Mg4BiSbAs2O12 (Amm2) by mBEEF (remark: doubtful: the cell and its end members may not have kept one structure) -> enthalpy of mixing ΔH_mix from the Cmcm end members Mg2BiAsO6 and Mg2SbAsO6 -2.080 meV atom⁻¹